Relaxed structures from a DFT study of Zr on Al's site in Al2SbAs (P-4m2)

They can include metastable forms and reference structures, such as a clean host or a free molecule. Learned potentials proposed many of the starting structures, and made any amorphous part.

A periodic cell (Al23As12Sb12Zr, charge -1), relaxed in r2SCAN+rVV10 with forces of up to 0.22 eV/Å left:
48
Lattice="-4.1789 -8.3578 -5.9181 4.1789 -8.3578 5.9181 -8.3578 4.1789 5.9181" pbc="T T T"
Zr -4.203 -6.25 -3.818
As -6.625 -6.294 -2.824
Al -2.053 -12.551 -1.635
Al -6.294 -8.424 -1.619
Al -2.028 -8.394 -1.588
Al -6.285 -4.141 -1.65
Al -2.048 -4.135 -1.587
Sb -0.006 -16.583 0.027
Sb 0.003 -12.646 0.013
Sb 0.028 -8.392 0.044
Sb -4.173 -8.331 -0.049
Sb -8.367 -4.163 -0.022
Sb -4.182 -4.198 -0.042
Sb 0.023 -4.131 0.035
Al -4.187 -10.437 1.539
Al -0.004 -10.539 1.57
Al -8.344 -6.263 1.567
Al -4.181 -6.267 1.584
Al -0.001 -6.258 1.56
Al -8.233 -2.08 1.557
Al -4.132 -2.104 1.562
Al 0.049 -1.991 1.573
As -6.27 -10.446 2.912
As -2.107 -10.428 2.917
As -2.085 -6.268 2.937
As 2.073 -6.274 2.941
As -2.052 -2.119 2.925
As 2.062 -10.444 2.961
As -10.411 -6.266 2.957
As -6.271 -6.268 2.953
As -6.189 -2.093 2.953
As -10.125 -2.089 3.11
Al -6.307 -12.513 4.302
Al -6.296 -8.374 4.295
Al -2.089 -8.358 4.273
Al 2.111 -8.349 4.297
Al -6.276 -4.18 4.316
Al -2.077 -4.186 4.282
Al -6.275 -0.003 4.317
Sb -4.179 -8.35 5.882
Sb -0.005 -8.376 5.885
Sb -4.17 -4.183 5.891
Sb 0.013 -4.179 5.879
Sb -4.184 -0.02 5.924
Al -4.244 -6.268 7.491
Al -0.166 -6.274 7.459
Al -4.206 -2.106 7.5
As -2.19 -6.266 8.879

A periodic cell (Al23As12Sb12Zr, charge -1, atomic moments summing to 0.9 μB), relaxed in r2SCAN+rVV10 with forces of up to 0.23 eV/Å left:
48
Lattice="-4.1789 -8.3578 -5.9181 4.1789 -8.3578 5.9181 -8.3578 4.1789 5.9181" pbc="T T T"
Zr -4.165 -5.861 -3.645
As -6.623 -6.429 -2.932
Al -6.294 -4.219 -1.79
Al -2.054 -4.219 -1.736
Al -2.074 -12.547 -1.609
Al -6.365 -8.482 -1.625
Al -1.974 -8.464 -1.55
Sb -4.185 -4.254 -0.151
Sb -4.198 -8.363 -0.105
Sb -8.301 -4.199 -0.066
Sb -0.019 -4.128 -0.021
Sb 0.016 -16.42 0.194
Al -4.222 -10.436 1.528
Al -4.186 -6.283 1.519
Al -8.169 -2.127 1.535
Al -4.125 -2.144 1.486
Al 0.051 -1.986 1.548
Al -8.329 -6.269 1.565
Al 0.005 -6.233 1.571
Al 0.015 -10.511 1.664
As -6.278 -10.441 2.945
As -2.151 -10.414 2.905
As -10.407 -6.3 2.942
As -6.244 -6.268 2.934
As -2.106 -6.273 2.904
As -2.063 -2.159 2.881
As -6.141 -2.118 2.933
As 2.092 -10.384 3.03
As 2.072 -6.273 2.972
As -10.058 -2.243 3.054
Al -6.265 -8.351 4.306
Al -2.13 -8.349 4.265
Al -6.262 -4.189 4.318
Al -2.092 -4.204 4.269
Al -6.278 -0.017 4.308
Al -6.331 -12.481 4.394
Al 2.152 -8.29 4.414
Sb -4.177 -8.352 5.923
Sb -0.049 -8.365 5.882
Sb -8.347 -8.324 5.895
Sb -4.163 -4.189 5.902
Sb -0.016 -4.196 5.889
Sb -4.213 -0.042 5.947
Sb -8.294 -4.214 6.002
Al -4.254 -6.254 7.522
Al -0.236 -6.279 7.485
Al -4.211 -2.118 7.53
As -2.228 -6.238 8.937

A periodic cell (Al23As12Sb12Zr, atomic moments summing to 0.6 μB), relaxed in r2SCAN+rVV10 with forces of up to 0.14 eV/Å left:
48
Lattice="-4.1789 -8.3578 -5.9181 4.1789 -8.3578 5.9181 -8.3578 4.1789 5.9181" pbc="T T T"
Zr -4.183 -6.256 -3.968
As -6.579 -6.281 -2.863
Al -2.08 -12.543 -1.619
Al -6.326 -8.406 -1.597
Al -2.015 -8.387 -1.559
Al -6.334 -4.149 -1.607
Al -2.024 -4.14 -1.555
Sb -4.183 -8.342 -0.058
Sb -4.189 -4.192 -0.058
Sb -8.388 -4.162 0.014
Al -4.195 -10.443 1.539
Al -0.002 -10.499 1.587
Al -8.343 -6.266 1.586
Al -4.185 -6.268 1.561
Al 0.003 -6.266 1.589
Al -8.231 -2.07 1.573
Al -4.141 -2.099 1.552
Al 0.046 -2.03 1.587
As -6.268 -10.446 2.922
As -2.115 -10.449 2.919
As -6.258 -6.27 2.948
As -2.098 -6.268 2.928
As -2.066 -2.098 2.923
As 2.072 -10.454 2.966
As -10.414 -6.259 2.967
As 2.084 -6.274 2.956
As -6.185 -2.094 2.956
As -10.153 -2.085 3.097
Al -6.279 -12.52 4.293
Al -6.268 -8.368 4.291
Al -2.098 -8.362 4.273
Al 2.087 -8.355 4.306
Al -6.259 -4.184 4.311
Al -2.09 -4.179 4.282
Al -6.267 -0.002 4.313
Sb -8.356 -12.477 5.905
Sb -8.348 -8.399 5.897
Sb -4.174 -8.352 5.887
Sb -0.019 -8.369 5.882
Sb -4.169 -4.184 5.898
Sb -0.006 -4.182 5.882
Sb -4.199 -0.016 5.941
Sb -8.31 -4.202 5.96
Sb -8.315 0.027 5.962
Al -4.234 -6.271 7.491
Al -0.162 -6.274 7.46
Al -4.198 -2.109 7.507
As -2.18 -6.268 8.879

A periodic cell (Al23As12Sb12Zr, charge +1), relaxed in r2SCAN+rVV10 with forces of up to 0.13 eV/Å left:
48
Lattice="-4.1789 -8.3578 -5.9181 4.1789 -8.3578 5.9181 -8.3578 4.1789 5.9181" pbc="T T T"
As -6.464 -6.272 -2.903
Al -2.118 -12.528 -1.623
Al -6.3 -8.394 -1.585
Al -2.051 -8.374 -1.557
Al -6.304 -4.148 -1.584
Al -2.061 -4.127 -1.555
Sb -4.184 -8.346 -0.028
Sb -8.372 -4.164 0.023
Sb -4.187 -4.181 -0.024
Al -4.191 -10.439 1.562
Al -0.012 -10.439 1.629
Al -8.345 -6.269 1.591
Al -4.17 -6.264 1.57
Al 0.005 -6.25 1.599
Al -8.271 -2.066 1.588
Al -4.164 -2.095 1.575
Al 0.02 -2.058 1.637
Zr -0.008 -14.591 1.738
As -6.27 -10.438 2.935
As -2.116 -10.445 2.946
As -6.252 -6.258 2.938
As -2.088 -6.269 2.937
As -2.086 -2.093 2.944
As 2.08 -10.44 2.959
As -10.424 -6.247 2.967
As -10.275 -2.073 3.043
As -6.22 -2.081 2.965
Al -6.228 -12.519 4.278
Al -2.104 -8.352 4.296
Al -6.223 -8.347 4.272
Al 2.044 -8.343 4.294
Al -6.252 -4.178 4.308
Al -2.093 -4.185 4.295
Al -6.259 0.01 4.317
Sb -0.022 -8.368 5.902
Sb -8.341 -8.31 5.855
Sb -4.175 -8.342 5.914
Sb -8.321 -4.178 5.942
Sb -4.171 -4.174 5.903
Sb -0.013 -4.175 5.902
Sb -8.331 0.039 5.945
Sb -4.188 -0.005 5.935
Al -0.112 -6.27 7.471
Al -4.21 -6.25 7.499
Al -4.189 -2.099 7.503
As -2.141 -6.263 8.872
As -6.263 -2.08 8.878
Sb -4.174 -4.186 11.775

A periodic cell (Al23As12Sb12Zr, charge -1), relaxed in r2SCAN+rVV10 with forces of up to 0.29 eV/Å left:
48
Lattice="-4.1789 -8.3578 -5.9181 4.1789 -8.3578 5.9181 -8.3578 4.1789 5.9181" pbc="T T T"
Zr -4.167 -6.471 -3.791
As -6.588 -6.222 -2.838
Al -2.098 -8.356 -1.671
Al -2.02 -12.603 -1.612
Al -6.264 -8.398 -1.638
Al -6.33 -4.128 -1.562
Al -2.024 -4.071 -1.493
Sb -0.027 -8.438 -0.002
Sb -4.17 -8.324 -0.031
Sb -4.195 -4.19 -0.003
Sb -8.41 -4.148 0.044
Sb 0.018 -12.785 0.068
Sb 0.041 -4.139 0.112
Al -4.181 -10.446 1.54
Al -0.018 -10.591 1.552
Al -8.346 -6.278 1.592
Al -4.182 -6.277 1.61
Al -0.001 -6.321 1.554
Al -4.143 -2.099 1.591
Al -8.239 -2.047 1.593
Al 0.066 -1.98 1.649
As -6.264 -10.458 2.911
As -2.106 -10.46 2.933
As 2.051 -10.461 2.949
As -2.076 -6.289 2.944
As -2.063 -2.12 2.944
As -10.387 -6.3 2.997
As -6.273 -6.281 2.974
As -6.197 -2.091 2.984
As -10.134 -1.963 3.133
Al -6.291 -12.531 4.292
Al -6.303 -8.397 4.315
Al -2.084 -8.374 4.279
Al 2.081 -8.373 4.272
Al -6.282 -4.192 4.331
Al -2.076 -4.2 4.285
Al -6.291 -0.003 4.349
Sb -4.171 -8.352 5.881
Sb -0.005 -8.378 5.897
Sb -4.165 -4.188 5.897
Sb 0.02 -4.188 5.876
Sb -4.168 -0.005 5.909
Al -4.237 -6.274 7.496
Al -0.152 -6.273 7.463
Al -4.194 -2.099 7.489
As -6.279 -2.123 8.846
As -2.177 -6.283 8.88
Sb -4.2 -4.182 11.799

A periodic cell (Al23As12Sb12Zr, charge -1), relaxed in r2SCAN+rVV10 with forces of up to 0.22 eV/Å left:
48
Lattice="-4.1789 -8.3578 -5.9181 4.1789 -8.3578 5.9181 -8.3578 4.1789 5.9181" pbc="T T T"
Zr -4.11 -5.942 -3.79
As -6.538 -6.327 -2.869
Al -2.193 -4.171 -1.777
Al -2.102 -12.535 -1.67
Al -6.322 -8.408 -1.56
Al -6.275 -4.157 -1.63
Al -1.997 -8.487 -1.504
Sb -0.098 -4.102 -0.061
Sb -4.169 -12.532 -0.018
Sb -4.181 -8.338 -0.022
Sb -8.358 -4.185 -0.024
Sb -4.179 -4.189 -0.028
Sb 0.008 -16.423 0.104
Sb 0.038 -8.439 0.133
Al -0.02 -6.213 1.525
Al 0.014 -1.956 1.526
Al -4.193 -10.438 1.569
Al -8.35 -6.259 1.591
Al -4.173 -6.25 1.59
Al -8.206 -2.111 1.564
Al -4.132 -2.092 1.577
Al 0.042 -10.621 1.698
As -6.276 -10.433 2.936
As -2.117 -10.432 2.948
As -10.447 -6.27 2.929
As -2.081 -6.252 2.946
As 2.049 -6.243 2.919
As -2.051 -2.081 2.937
As -6.262 -6.244 2.958
As -6.187 -2.094 2.979
As -10.112 -2.268 3.09
Al -6.327 -12.491 4.343
Al -6.257 -8.341 4.294
Al -2.089 -8.345 4.299
Al 2.156 -8.265 4.336
Al -2.074 -4.164 4.292
Al -6.311 0.007 4.332
Al -6.3 -4.174 4.357
Sb -8.373 -8.325 5.824
Sb 0.007 -8.358 5.899
Sb -4.174 -8.347 5.925
Sb -4.163 -4.169 5.894
Sb -4.225 -0.013 5.949
Al -0.15 -6.266 7.486
Al -4.216 -6.236 7.51
Al -4.211 -2.101 7.519
As -6.234 -6.177 8.92
As -2.171 -6.244 8.908

A periodic cell (Al47As24Sb24Zr, atomic moments summing to 0.5 μB), relaxed in r2SCAN+rVV10:
96
Lattice="0 8.3578 11.8363 8.3578 -12.5367 0 8.3578 12.5367 0" pbc="T T T"
Sb 8.365 -4.18 0.008
Sb 8.358 0.009 0.006
Sb 8.359 8.371 -0.001
Al 8.366 -6.302 1.566
Al 4.194 -2.084 1.588
Al 8.37 -2.088 1.591
Al 12.541 -2.087 1.586
Al 4.299 2.092 1.566
Al 8.362 2.101 1.589
Al 12.421 2.093 1.565
Al 4.189 6.269 1.587
Al 8.364 6.276 1.583
Al 12.536 6.272 1.583
Al 8.367 10.483 1.574
Zr 8.365 -10.441 1.951
As 6.272 -6.261 2.94
As 10.455 -6.261 2.947
As 6.271 10.443 2.949
As 10.458 10.443 2.948
As 6.278 -2.086 2.955
As 10.455 -2.086 2.958
As 6.317 2.092 2.97
As 10.402 2.092 2.971
As 6.276 6.267 2.952
As 10.448 6.268 2.951
As 2.37 2.092 3.088
As 14.353 2.089 3.079
Al 6.275 -4.179 4.311
Al 10.453 -4.178 4.314
Al 2.145 -0.04 4.35
Al 6.282 -0.003 4.32
Al 10.445 -0.003 4.321
Al 14.582 -0.042 4.346
Al 6.277 4.185 4.319
Al 10.441 4.186 4.32
Al 14.581 4.224 4.341
Al 6.275 8.356 4.311
Al 10.451 8.356 4.312
Al 2.139 4.225 4.351
Sb 8.356 -8.362 5.887
Sb 8.362 -4.179 5.909
Sb 8.362 -0.003 5.925
Sb 12.511 -0.015 5.949
Sb 8.357 4.182 5.923
Sb 12.513 4.205 5.941
Sb 4.185 8.354 5.911
Sb 8.361 8.363 5.909
Sb 12.541 8.354 5.908
Sb 8.361 12.558 5.884
Sb 4.214 -0.015 5.952
Sb 4.209 4.199 5.952
Al 8.36 -6.269 7.498
Al 8.365 -2.097 7.511
Al 4.192 2.093 7.519
Al 8.365 2.09 7.516
Al 12.544 2.097 7.511
Al 4.202 6.286 7.532
Al 8.362 6.276 7.507
Al 12.528 6.285 7.529
Al 4.176 10.43 7.519
Al 12.553 10.427 7.519
Al 8.363 10.459 7.487
Al 8.364 14.634 7.495
As 6.279 -2.1 8.877
As 10.448 -2.101 8.878
As 6.276 2.096 8.888
As 10.456 2.099 8.877
As 2.093 6.263 8.869
As 6.287 6.28 8.888
As 10.437 6.276 8.885
As 14.628 6.262 8.873
As 6.277 10.454 8.865
As 10.447 10.451 8.863
As 6.28 14.633 8.865
As 10.447 14.634 8.865
Al 6.274 -0.007 10.227
Al 10.452 -0.004 10.22
Al 2.09 4.181 10.237
Al 6.279 4.186 10.247
Al 10.449 4.183 10.243
Al 14.633 4.178 10.238
Al 2.082 8.352 10.23
Al 6.282 8.368 10.237
Al 10.437 8.363 10.233
Al 14.635 8.353 10.229
Al 6.275 12.545 10.225
Al 10.446 12.545 10.222
Sb 8.358 -4.122 11.831
Sb 8.366 -0.056 11.818
Sb 4.18 4.186 11.831
Sb 12.541 4.181 11.833
Sb 4.181 8.358 11.823
Sb 12.534 8.357 11.821
Sb 4.184 12.544 11.823
Sb 8.36 12.546 11.824
Sb 12.533 12.544 11.821

A periodic cell (Al47As24Sb24Zr, atomic moments summing to 0.6 μB), relaxed in r2SCAN+rVV10:
96
Lattice="0 8.3578 11.8363 8.3578 -12.5367 0 8.3578 12.5367 0" pbc="T T T"
Sb 8.365 -4.183 0.009
Sb 8.362 0.008 0.001
Sb 8.364 8.368 0.003
Al 8.364 -6.31 1.564
Al 4.191 -2.086 1.589
Al 8.365 -2.084 1.592
Al 12.537 -2.087 1.588
Al 4.295 2.093 1.565
Al 8.361 2.098 1.587
Al 12.426 2.092 1.565
Al 4.188 6.271 1.586
Al 8.362 6.271 1.585
Al 12.536 6.272 1.584
Al 8.365 10.489 1.57
Zr 8.361 -10.442 1.945
As 6.272 -6.258 2.938
As 10.454 -6.259 2.942
As 10.449 6.269 2.95
As 6.272 10.44 2.943
As 10.456 10.442 2.945
As 6.276 -2.084 2.956
As 10.452 -2.085 2.957
As 6.319 2.093 2.97
As 10.403 2.093 2.97
As 6.274 6.266 2.95
As 2.366 2.094 3.089
As 14.356 2.093 3.085
Al 6.271 -4.177 4.311
Al 10.454 -4.177 4.314
Al 2.143 -0.041 4.346
Al 6.28 -0.002 4.325
Al 10.445 -0.002 4.324
Al 14.582 -0.043 4.343
Al 2.142 4.229 4.349
Al 6.28 4.187 4.322
Al 10.442 4.189 4.321
Al 14.581 4.229 4.343
Al 6.272 8.356 4.311
Al 10.454 8.357 4.312
Sb 8.36 -8.364 5.884
Sb 8.361 -4.178 5.906
Sb 4.212 -0.018 5.95
Sb 8.363 -0.003 5.926
Sb 12.515 -0.019 5.948
Sb 4.215 4.204 5.947
Sb 8.362 4.183 5.924
Sb 12.509 4.202 5.946
Sb 4.187 8.353 5.91
Sb 8.363 8.361 5.905
Sb 12.542 8.354 5.91
Sb 8.363 12.553 5.882
Al 8.362 -6.27 7.498
Al 8.361 -2.096 7.513
Al 4.186 2.095 7.515
Al 8.364 2.091 7.518
Al 12.542 2.095 7.513
Al 4.199 6.285 7.533
Al 8.361 6.277 7.512
Al 12.526 6.285 7.531
Al 4.177 10.428 7.524
Al 12.55 10.429 7.525
Al 8.363 10.458 7.491
Al 8.363 14.632 7.499
As 6.277 -2.099 8.878
As 10.447 -2.098 8.875
As 6.272 2.095 8.88
As 10.455 2.094 8.878
As 2.092 6.267 8.871
As 6.284 6.277 8.888
As 10.438 6.277 8.885
As 14.63 6.267 8.869
As 6.279 10.453 8.867
As 10.445 10.452 8.866
As 6.278 14.635 8.866
As 10.447 14.633 8.866
Al 6.28 -0.005 10.227
Al 10.444 -0.005 10.226
Al 2.09 4.182 10.237
Al 6.279 4.183 10.245
Al 10.447 4.183 10.242
Al 14.636 4.183 10.237
Al 2.079 8.356 10.232
Al 6.28 8.366 10.237
Al 10.441 8.365 10.236
Al 14.642 8.354 10.232
Al 6.277 12.546 10.225
Al 10.447 12.545 10.225
Sb 8.361 -4.112 11.834
Sb 8.362 -0.068 11.825
Sb 4.183 4.184 11.828
Sb 12.544 4.183 11.827
Sb 4.182 8.354 11.819
Sb 12.539 8.354 11.819
Sb 4.187 12.545 11.816
Sb 8.362 12.541 11.825
Sb 12.538 12.544 11.817

A periodic cell (Al47As24Sb24Zr, charge +1), relaxed in r2SCAN+rVV10:
96
Lattice="0 8.3578 11.8363 8.3578 -12.5367 0 8.3578 12.5367 0" pbc="T T T"
Sb 4.174 -4.171 0.009
Sb 8.355 -4.196 0.016
Sb 12.532 -4.173 0.011
Sb 4.188 0 0.007
Sb 8.353 0 0.015
Sb 12.516 0 0.006
Sb 4.19 4.188 0.007
Sb 8.353 4.194 0.008
Sb 12.518 4.188 0.007
Sb 8.352 8.389 0.014
Al 8.359 -6.276 1.626
Al 4.19 -2.088 1.602
Al 8.359 -2.095 1.606
Al 12.528 -2.088 1.603
Al 4.279 2.093 1.583
Al 8.356 2.097 1.596
Al 12.429 2.093 1.582
Al 4.189 6.275 1.6
Al 8.357 6.285 1.602
Al 12.526 6.277 1.598
Al 8.358 10.462 1.633
Zr 8.36 -10.436 1.756
As 6.259 -6.264 2.962
As 10.456 -6.267 2.967
As 6.269 -2.089 2.97
As 10.445 -2.088 2.971
As 6.304 2.092 2.981
As 10.404 2.095 2.983
As 14.438 2.092 3.043
As 6.27 6.272 2.968
As 10.442 6.274 2.966
As 6.257 10.45 2.97
As 10.457 10.451 2.969
As 2.273 2.094 3.052
Al 6.265 -4.175 4.332
Al 10.445 -4.175 4.332
Al 6.274 -0.002 4.33
Al 10.435 -0.001 4.33
Al 6.274 4.186 4.33
Al 10.431 4.189 4.33
Al 6.269 8.355 4.332
Al 10.441 8.356 4.332
Al 2.119 -0.034 4.373
Al 14.591 -0.035 4.37
Al 2.117 4.223 4.374
Al 14.592 4.223 4.365
Sb 8.353 -4.179 5.925
Sb 8.353 0.002 5.934
Sb 12.506 -0.002 5.948
Sb 8.351 4.186 5.936
Sb 12.508 4.197 5.939
Sb 16.709 4.181 5.921
Sb 4.177 8.358 5.922
Sb 8.354 8.366 5.928
Sb 12.53 8.36 5.923
Sb 8.353 12.551 5.921
Sb 4.202 0.001 5.952
Sb 4.2 4.189 5.952
Al 8.355 -6.261 7.518
Al 8.359 -2.092 7.512
Al 4.174 2.096 7.532
Al 8.358 2.091 7.521
Al 12.546 2.1 7.52
Al 4.196 6.284 7.531
Al 8.357 6.277 7.522
Al 12.52 6.282 7.529
Al 4.187 10.438 7.52
Al 12.53 10.438 7.522
Al 8.357 10.453 7.516
Al 8.359 14.635 7.521
As 6.268 -2.091 8.874
As 10.448 -2.093 8.876
As 6.266 2.098 8.888
As 10.454 2.102 8.877
As 2.094 6.266 8.876
As 6.276 6.275 8.896
As 10.435 6.27 8.894
As 14.616 6.263 8.877
As 6.27 10.454 8.885
As 10.442 10.452 8.885
As 6.273 14.637 8.884
As 10.44 14.637 8.888
Al 6.22 -0.001 10.217
Al 10.499 0.004 10.207
Al 2.133 8.355 10.217
Al 6.279 8.364 10.245
Al 10.429 8.36 10.242
Al 14.572 8.356 10.212
Al 6.276 12.546 10.239
Al 10.434 12.544 10.239
Al 2.086 4.187 10.252
Al 6.266 4.184 10.255
Al 10.445 4.18 10.254
Al 14.622 4.184 10.253
Sb 8.351 -4.185 11.775
Sb 8.364 0.011 11.772

A periodic cell (Al23As12Sb12Zr, charge +1), relaxed in HSE06 with forces of up to 0.13 eV/Å left:
48
Lattice="-4.1789 -8.3578 -5.9181 4.1789 -8.3578 5.9181 -8.3578 4.1789 5.9181" pbc="T T T"
As -6.445 -6.273 -2.905
Al -2.131 -12.539 -1.63
Al -6.297 -8.397 -1.578
Al -2.059 -8.387 -1.55
Al -6.302 -4.149 -1.581
Al -2.064 -4.14 -1.554
Sb -4.187 -8.348 -0.016
Sb -8.371 -4.178 0.021
Sb -4.188 -4.189 -0.02
Al -0.008 -10.467 1.626
Al -4.189 -10.446 1.563
Al -8.345 -6.277 1.594
Al -4.173 -6.268 1.58
Al -0.002 -6.266 1.592
Al -8.263 -2.079 1.581
Al -4.162 -2.099 1.575
Al 0.018 -2.062 1.627
Zr 0.001 -14.612 1.738
As -2.113 -10.45 2.944
As -6.27 -10.447 2.933
As -6.256 -6.269 2.945
As -2.088 -6.271 2.943
As -2.085 -2.093 2.945
As 2.085 -10.454 2.957
As -10.427 -6.255 2.963
As -10.274 -2.087 3.039
As -6.218 -2.094 2.968
Al -6.228 -12.529 4.278
Al -6.22 -8.362 4.278
Al -2.097 -8.356 4.297
Al 2.046 -8.356 4.291
Al -6.257 -4.189 4.315
Al -2.098 -4.184 4.298
Al -6.262 0 4.319
Sb -8.351 -8.334 5.845
Sb -4.168 -8.353 5.915
Sb -0.017 -8.371 5.905
Sb -8.329 -4.201 5.943
Sb -4.173 -4.18 5.909
Sb -0.017 -4.179 5.902
Sb -8.335 0.027 5.944
Sb -4.189 -0.01 5.936
Al -4.204 -6.26 7.495
Al -0.104 -6.274 7.468
Al -4.191 -2.103 7.503
As -2.135 -6.274 8.874
As -6.27 -2.092 8.871
Sb -4.174 -4.185 11.776

A periodic cell (Al23As12Sb12Zr, charge -1), relaxed in HSE06:
48
Lattice="-4.1789 -8.3578 -5.9181 4.1789 -8.3578 5.9181 -8.3578 4.1789 5.9181" pbc="T T T"
Zr -4.199 -6.251 -3.821
As -6.611 -6.29 -2.826
Al -2.048 -12.547 -1.625
Al -6.288 -8.425 -1.622
Al -2.035 -8.397 -1.589
Al -6.286 -4.136 -1.648
Al -2.054 -4.135 -1.588
Sb -0.008 -16.562 0.031
Sb 0.001 -12.671 0.018
Sb 0.023 -8.394 0.043
Sb -4.175 -8.331 -0.049
Sb -8.365 -4.163 -0.021
Sb -4.185 -4.199 -0.045
Sb 0.018 -4.13 0.036
Al -4.192 -10.435 1.538
Al -0.002 -10.551 1.558
Al -8.343 -6.264 1.563
Al -4.181 -6.266 1.578
Al 0.004 -6.26 1.558
Al -8.243 -2.079 1.555
Al -4.135 -2.105 1.556
Al 0.048 -1.98 1.562
As -6.272 -10.445 2.919
As -2.106 -10.425 2.911
As -2.083 -6.268 2.934
As 2.074 -6.274 2.948
As -6.193 -2.093 2.949
As -2.053 -2.121 2.918
As 2.062 -10.444 2.956
As -10.413 -6.267 2.952
As -6.268 -6.266 2.951
As -10.138 -2.09 3.109
Al -6.31 -12.515 4.312
Al -6.303 -8.371 4.303
Al -2.092 -8.357 4.279
Al 2.119 -8.352 4.303
Al -6.275 -4.178 4.32
Al -2.078 -4.186 4.286
Al -6.274 -0.005 4.323
Sb -0.002 -8.374 5.883
Sb -4.184 -8.35 5.883
Sb -4.168 -4.182 5.896
Sb 0.014 -4.18 5.883
Sb -4.177 -0.024 5.922
Al -4.238 -6.268 7.491
Al -0.157 -6.276 7.457
Al -4.206 -2.104 7.504
As -2.181 -6.268 8.88

A periodic cell (Al23As12Sb12Zr, net moment 1 μB), relaxed in HSE06 with forces of up to 0.21 eV/Å left:
48
Lattice="-4.1789 -8.3578 -5.9181 4.1789 -8.3578 5.9181 -8.3578 4.1789 5.9181" pbc="T T T"
Zr -4.181 -6.262 -4.008
As -6.547 -6.278 -2.858
Al -2.089 -12.535 -1.621
Al -6.321 -8.402 -1.583
Al -2.028 -8.386 -1.562
Al -6.326 -4.146 -1.594
Al -2.034 -4.136 -1.555
Sb -4.18 -8.341 -0.047
Sb -8.383 -4.163 0.019
Sb -4.187 -4.192 -0.045
Al -4.192 -10.441 1.545
Al -0.005 -10.49 1.575
Al -8.342 -6.264 1.588
Al -4.181 -6.267 1.565
Al 0.003 -6.266 1.588
Al -8.24 -2.069 1.579
Al -4.142 -2.097 1.556
Al 0.037 -2.041 1.58
As -6.266 -10.448 2.928
As -2.111 -10.45 2.922
As -6.254 -6.263 2.948
As -2.095 -6.268 2.933
As -2.068 -2.094 2.929
As 2.071 -10.456 2.952
As -10.422 -6.255 2.957
As 2.085 -6.27 2.955
As -6.188 -2.093 2.958
As -10.177 -2.08 3.091
Al -6.269 -12.528 4.293
Al -6.258 -8.362 4.288
Al -2.096 -8.362 4.281
Al 2.078 -8.36 4.295
Al -6.255 -4.18 4.317
Al -2.089 -4.178 4.289
Al -6.265 -0.002 4.316
Sb -8.348 -8.381 5.875
Sb -4.169 -8.353 5.893
Sb -0.015 -8.367 5.888
Sb -8.319 -4.192 5.95
Sb -4.165 -4.182 5.905
Sb -0.008 -4.18 5.889
Sb -4.202 -0.014 5.945
Sb -8.32 0.019 5.956
Al -4.223 -6.271 7.491
Al -0.137 -6.274 7.466
Al -4.194 -2.107 7.509
As -2.163 -6.272 8.874
Sb -4.183 -4.148 11.798

A periodic cell (Al23As12Sb12Zr, charge -1, net moment 2 μB), relaxed in HSE06 with forces of up to 0.13 eV/Å left:
48
Lattice="-4.1789 -8.3578 -5.9181 4.1789 -8.3578 5.9181 -8.3578 4.1789 5.9181" pbc="T T T"
Zr -4.16 -5.932 -3.691
As -6.612 -6.409 -2.928
Al -6.307 -4.221 -1.761
Al -2.045 -4.221 -1.715
Al -2.063 -12.54 -1.608
Al -6.354 -8.465 -1.618
Al -1.982 -8.451 -1.552
Sb -4.184 -4.252 -0.155
Sb -4.192 -8.362 -0.093
Sb -8.32 -4.194 -0.05
Sb -0.011 -4.115 -0.008
Sb 0.009 -16.417 0.172
Al -4.219 -10.44 1.531
Al -4.186 -6.282 1.519
Al -8.184 -2.115 1.537
Al -4.129 -2.143 1.488
Al 0.048 -1.967 1.542
Al 0.016 -10.509 1.629
Al -8.33 -6.271 1.565
Al 0.006 -6.226 1.57
As -6.278 -10.439 2.948
As -2.137 -10.431 2.9
As -10.413 -6.288 2.938
As -6.243 -6.269 2.933
As -2.105 -6.276 2.909
As -6.148 -2.115 2.932
As -2.066 -2.146 2.883
As 2.083 -10.406 3.016
As 2.071 -6.275 2.979
As -10.07 -2.224 3.058
Al -6.283 -8.35 4.316
Al -2.125 -8.36 4.272
Al -6.26 -4.188 4.318
Al -2.091 -4.199 4.275
Al -6.276 -0.015 4.311
Al -6.334 -12.486 4.388
Al 2.154 -8.31 4.402
Sb -8.357 -8.361 5.913
Sb -0.035 -8.363 5.884
Sb -4.183 -8.349 5.918
Sb -4.164 -4.185 5.907
Sb -0.007 -4.194 5.887
Sb -4.207 -0.045 5.95
Sb -8.297 -4.203 5.996
Al -4.251 -6.256 7.519
Al -0.219 -6.274 7.48
Al -4.212 -2.117 7.535
As -2.219 -6.24 8.928

A periodic cell (Al23As12Sb12Zr, charge +1), relaxed in DD-RSH-CAM with forces of up to 0.13 eV/Å left:
48
Lattice="-4.1789 -8.3578 -5.9181 4.1789 -8.3578 5.9181 -8.3578 4.1789 5.9181" pbc="T T T"
As -6.447 -6.273 -2.906
Al -2.132 -12.539 -1.631
Al -6.297 -8.396 -1.58
Al -2.06 -8.387 -1.551
Al -6.302 -4.15 -1.583
Al -2.065 -4.141 -1.556
Sb -4.187 -8.348 -0.016
Sb -8.371 -4.178 0.022
Sb -4.188 -4.19 -0.021
Al -0.009 -10.47 1.628
Al -4.189 -10.445 1.563
Al -8.345 -6.277 1.595
Al -4.173 -6.268 1.581
Al -0.002 -6.266 1.592
Al -8.262 -2.079 1.582
Al -4.162 -2.1 1.575
Al 0.018 -2.06 1.629
Zr 0.001 -14.611 1.739
As -2.113 -10.45 2.945
As -6.271 -10.447 2.932
As -6.256 -6.269 2.945
As -2.088 -6.271 2.943
As -2.084 -2.093 2.945
As 2.085 -10.454 2.957
As -10.427 -6.255 2.963
As -10.273 -2.087 3.039
As -6.216 -2.094 2.968
Al -6.227 -12.529 4.276
Al -6.22 -8.363 4.277
Al -2.098 -8.356 4.296
Al 2.046 -8.356 4.29
Al -6.257 -4.189 4.314
Al -2.098 -4.184 4.297
Al -6.262 0 4.318
Sb -8.351 -8.336 5.846
Sb -4.168 -8.353 5.915
Sb -0.018 -8.372 5.905
Sb -8.328 -4.202 5.944
Sb -4.173 -4.179 5.908
Sb -0.018 -4.178 5.902
Sb -8.335 0.029 5.945
Sb -4.188 -0.01 5.936
Al -4.205 -6.26 7.495
Al -0.105 -6.274 7.468
Al -4.191 -2.103 7.504
As -2.136 -6.274 8.874
As -6.27 -2.092 8.871
Sb -4.173 -4.182 11.777
